{"formula": "an interstitial O2 molecule in amorphous In-Ga-Zn oxide (In:Ga:Zn = 3:1:1)", "case": "charge -2, as a peroxide ion, with O bonded to In at 2.19 Å, In at 2.33 Å, and O bonded to Ga at 2.00 Å, In at 2.28 Å", "xc": "r²SCAN", "remark": "a learned potential made the glass", "distance between the two bonded oxygen atoms [Å]": 1.488, "highest harmonic wavenumber of the defect with the host atoms frozen [cm⁻¹]": 857, "mean QTAIM charge of those O atoms [e]": -0.72}
{"formula": "lithium and gallium co-doped ZnO, rocksalt phase, at 4.17% and 4.17% of the cation sites, respectively", "case": "relaxed lattice parameters and positions (zero stress), one Zn₄₄Li₂Ga₂O₄₈ SQS, no configurational averaging", "xc": "r2SCAN+rVV10", "average QTAIM atomic charge of Zn [e]": 1.34, "average QTAIM atomic charge of Ga [e]": 1.97, "average QTAIM atomic charge of Li [e]": 0.90, "average QTAIM atomic charge of O [e]": -1.34}
{"formula": "cyclo[C(CH₂CH₃)CH₂CH₂CH₂CH₂](ads) on RuAl(100), Al-terminated", "xc": "r2SCAN+rVV10//rev-vdW-DF2", "remark": "the same calculation in rev-vdW-DF2 missed its lab check", "E_form using CH₄ gas and H₂ gas as references [eV]": 5.30}
{"formula": "gaseous Co(CO)(NO)(N2)", "case": "name: carbonyl(dinitrogen)(nitrosyl)cobalt", "xc": "binary-encounter-Bethe (BEB) theory on Hartree-Fock orbitals with an ωB97M-V threshold", "remark": "not checked against measurements; its ionization threshold is unsure; Hartree-Fock's electronic state may differ from DFT's; spin-contaminated", "total electron-impact ionization cross section at the peak [Å²]": 10.3, "position of the maximum in the electron ionisation cross-section [eV]": 104}
{"formula": "amorphous InGaZnO₄ generated with a cooling rate of 3 K/ps", "case": "In atom (bonded to 6 O at 2.07 to 2.30 Å), defect-free quenched configuration #7", "xc": "LAK on r2SCAN geometries", "remark": "such values missed their lab check, which had only other elements; a learned potential made the glass", "¹¹⁵In C_Q [MHz]": -152}
{"formula": "baddeleyite-type hafnium(IV) oxide", "case": "migration of the Sn_Hf–v_Hf pair, path: the lowest for long-range travel along one line, charge -4", "xc": "HSE", "remark": "not checked against measurements", "diffusion barrier [eV]": 2.84}
{"formula": "slab model of the monoclinic ZrO₂ (111) surface (P21/c, free-standing, 5 cation layers)", "case": "with 2 adsorbed H₂O per face in a 49 Å² surface unit cell", "xc": "one-shot HSE06 on r2SCAN+rVV10 orbitals and geometries", "remark": "not checked against measurements; sensitive to the arrangement of H; the k-mesh can miss a band edge", "bulk-referenced electron affinity (average of the two surfaces) [eV]": 2.28}
{"formula": "gaseous GeH2(OMe)2⁺", "case": "doublet, cation of: dimethoxygermane", "xc": "ωB97X-D3(BJ)", "bond angle ∠(O–Ge–O) [degrees]": 102}
{"formula": "methylated amorphous SiO2 (a model of SiOCH), with 2.8 Si-CH3 and 1.4 OH per nm²", "case": "reaction O-H* + Ru(acac)3 → O-Ru(acac)2* + Hacac (Ru(acac)3 = tris(acetylacetonato)ruthenium) at a full inhibitor layer of bis(dimethylamino)dimethylsilane (bound by SiMe2(NMe2)2 + H* → SiC4H12N* + C2H7N; 0.7 per nm²), 1.45 nm² cell", "xc": "optB88-vdW//r2SCAN+rVV10", "remark": "not checked against measurements; crowded by its periodic images; one patch of a glass that a learned potential made; the slab may have a lower form", "activation barrier relative to the adsorbed state [eV]": 2.49}
{"formula": "Ru(C6H6) adsorbed on Ru(0001)", "xc": "RPBE//rev-vdW-DF2", "remark": "the same calculation in rev-vdW-DF2 missed its lab check", "formation energy relative to Ru(s), CH₄(g) and H₂(g) [eV]": 7.25}
{"formula": "Cr-doped m-HfO₂ (P21/c), 6.25 cat% Cr, with 1.56% compensating O vacancies", "case": "relaxed lattice parameters and positions (zero stress), one Hf₃₀Cr₂O₆₃ SQS, no configurational averaging", "xc": "DFT-LDA", "remark": "not checked against measurements", "pseudocubic lattice parameter, shortest axis [Å]": 5.044, "second-longest pseudocubic lattice parameter [Å]": 5.109, "length of the longest pseudocubic cell edge [Å]": 5.225}
{"formula": "amorphous In-Ga-Zn-O (In:Ga:Zn = 1:1:4)", "case": "In atom (with a share of the trapped electrons; neighbours O at 2.17, 2.20, 2.23, 2.27 and 2.57 Å; nearest metal Ga at 2.82 Å; 1.77 Å from the defect) at an O vacancy (charge 0; the missing O was bonded to 1 In, 1 Ga and 1 Zn; nearest metals Ga at 1.4 Å, In at 1.8 Å, Zn at 2.5 Å, In at 3.5 Å and In at 3.5 Å)", "xc": "HSE06 ΔSCF on r2SCAN geometries", "remark": "not checked against measurements; a learned potential made the glass", "In 3d XPS binding energy shift vs. the mean over In atoms in the defect-free film [eV]": -0.32}
{"formula": "the reaction MoI3* → MoI2* + I* on Mo(111)", "xc": "rev-vdW-DF2", "breaking Mo-I bond distance at the TS [Å]": 4.22, "modulus of the imaginary harmonic frequency of the transition structure on a rigid slab [cm⁻¹]": 36, "q_Bader(ads) at the TS [e]": -1.21, "change in forward activation energy on including zero-point energy [eV]": -0.01}
{"formula": "IrAl", "sg": "Pm3̄m, #221", "case": "unsupported (110) film with a thickness of 1.06 nm, made, 5 atomic layers thick, top surface covered by an ordered chlorine overlayer at 7.9 atoms nm⁻²", "xc": "r²SCAN", "remark": "this method missed its lab check on elements' work functions", "WF (avg. of top and bottom faces) [eV]": 5.17}
{"formula": "bilayer of a-HfO₂ on top of a-InGa₃Zn₂O₈", "case": "O atom (bonded to 1 H at 0.97 Å, 1 Ga at 1.84 Å and 1 In at 2.19 Å; bonded to the added H; 2.3 Å into the amorphous InGa3Zn2O8 from the interface) at C on O's site with added H (charge +4; spin moment 1 μB; 1.0 Å into the amorphous InGa3Zn2O8 from the interface) in a stack", "xc": "r2SCAN ΔSCF on HSE06 geometries", "remark": "atoms' shifts narrowly missed their lab check; one small model of the interface; the mean of any spin-split line; includes a wider rearrangement of the stack; atoms move off their sites; a lower structure may be missing", "core-level shift (CLS) of O 1s from its mean binding energy inside the pristine (defect-free) amorphous InGa₃Zn₂O₈ [eV]": 2.24}
{"formula": "gaseous SnF3I", "case": "name: trifluoroiodotin", "xc": "PBE0-D3(BJ)//ωB97X-D3(BJ)", "remark": "not checked against measurements", "first vertical ionization energy [eV]": 11.10, "IP_ad [eV]": 10.60, "adiabatic electron affinity (AEA) [eV]": 2.70}
{"formula": "Zr", "sg": "P63/mmc", "case": "S on Zr's site at the I2 stacking fault on (0001)", "xc": "RPBE on r2SCAN geometries", "remark": "not checked against measurements; the reference site may not be converged; a lower structure may be missing; may be too low, as whole planes slid", "ΔE_seg (site adjacent to the fault plane, nearest position, negative = segregation favored) [eV]": -0.316, "minimum segregation energy among sites near the fault, negative if attractive [eV]": -0.349}
{"formula": "amorphous In-Ga-Zn-O (In:Ga:Zn = 3:1:2)", "case": "hydroxyl's O at an O vacancy holding two H (charge +2)", "xc": "r²SCAN", "remark": "such values missed their lab check; a learned potential made the glass; some sites include a lasting rearrangement of the glass", "unsigned ¹⁷O QCC (C_Q), avg. of 5 sites [MHz]": 5.01, "5-site minimum of the magnitude of C_Q = eQV_zz/h for O-17 [MHz]": 3.10, "upper end of the range of ¹⁷O C_Q magnitudes across 5 sites [MHz]": 6.57, "1σ dispersion in the magnitude of C_Q (e²qQ/h) for ¹⁷O over 5 sites [MHz]": 1.36}
{"formula": "gas-phase reaction WOBr4 → WBr4 + O", "xc": "a collision-limit estimate on ωB97M-V//PBE0-D3(BJ)", "remark": "not checked against measurements; unsure, as CCSD(T) disagrees", "log10(k∞,max/s⁻¹) at 200 °C": -42.0, "log10(k∞,max/s⁻¹) at 300 °C": -31.7, "log10(k∞,max/s⁻¹) at 400 °C": -24.5}
{"formula": "ABC-type thermal ALD of Rh on Rh(111) (A = CpRh(η4-butadiene), B = O₂, C = H₂)", "case": "doses: 10 Pa for 2 s then 100 Pa for 10 s then 100 Pa for 10 s, with 5 s purges", "xc": "a mean-field microkinetic model on RPBE//rev-vdW-DF2 (worse than guessing on published processes)", "remark": "this model missed its lab check; the precursor already loosens a ligand as it lands; the model has no sink for the precursor's carbon, so any that stays limits growth; self-limited growth", "net areal density of Rh atoms added per cycle at 300 °C [atoms/nm²]": 1.1}
{"formula": "aqueous Si(OH)-Si at a corner of a ten-atom cage cut from silicon and capped with H, as on a (111) face", "case": "reactant state, dash marks the bond to be attacked", "xc": "ωB97M-V/SMD//B3LYP-D4", "WBI of the Si–Si bond to the leaving group": 0.97, "intrinsic atomic orbital partial charge on the central silicon atom [e]": 0.55, "IAO partial charge of the leaving silicon atom [e]": 0.21, "highest occupied molecular orbital (HOMO) energy [eV]": -9.051, "lowest unoccupied MO energy (orbital may be spatially diffuse) [eV]": 0.163}
{"formula": "oxygen vacancy in amorphous indium–gallium oxide (In:Ga atomic ratio 2:1)", "case": "O environment 3In + 1Ga, 6-site mean, EF at the conduction band edge, with respect to ½O₂", "xc": "HSE", "remark": "a learned potential made the glass; not checked against measurements", "E^f (q = +2) [eV]": 2.35}
{"formula": "an In vacancy with added 3 H near the interface of amorphous HfO2 on amorphous In3GaZn2O8", "case": "3.2 Å into the amorphous In3GaZn2O8 from interface 1", "xc": "TASK", "remark": "one site in one model; shallow levels aren't counted", "charge state stable throughout the band gap of amorphous In₃GaZn₂O₈ [e]": 0.00}
{"formula": "elementary step CHCC* → CHC* + C* on the silicon-terminated (011) surface of PtSi (indexed with b < a < c)", "xc": "rev-vdW-DF2", "remark": "not checked against measurements", "reaction energy with each species adsorbed separately [eV]": 1.38}